Simulation summary

Crystal  System  Functional  Remark  ²H quadrupolar coupling constant (C_Q) [MHz]  EFG asymmetry parameter η
gallium zinc oxide (amorphous, 1 Ga per 5 Zn)  H atom (neighbours Zn at 1.61 Å (which has 3 O), Zn at 1.71 Å (5 O); nearest O at 2.49 and 2.53 Å) at interstitial H (charge -1; as H on metal; nearest metals Zn at 1.6 Å, Zn at 1.7 Å, Zn at 2.7 Å, Zn at 2.9 Å and Zn at 3.0 Å)  HSE06 on r2SCAN geometries  such values missed their lab check, which had only other elements; a learned potential made the glass; usually not the lowest form at this charge; includes a lasting rearrangement of the glass  0.084  0.20